Simulation summary

compound, system, method, remark, initial-state contribution to the O 1s binding energy shift from the average over O atoms in the defect-free film [eV], initial-state O 1s core-level binding energy shift relative to the same atom in the defect-free structure [eV]
amorphous InGaZnO4 of low density (5.53 g/cm³), "O atom (bonded to 1 In, 1 Ga and 1 Zn; 2.88 Å from the defect) at an O vacancy holding two H (charge +2; as one H on metal and a hydroxyl; the missing O was bonded to 1 In and 2 Ga; nearest metals Ga at 1.7 Å, In at 2.2 Å, Ga at 2.5 Å, Zn at 3.0 Å and Ga at 3.5 Å)", DFT (r2SCAN), "not checked against measurements; a learned potential made the glass; without the cell's charged background, about 0.2 eV higher per unit of positive charge; with the core hole its sign may differ", -0.25, 0.05